DFT results

r2SCAN run on AgBiCdSe3 (P3m1, No. 156) finished: crystallographic density D_x = 7.53 g/cm3, energy above the lowest-energy combination of other phases = 45 meV/atom, E_coh per atom = 2.72 eV/atom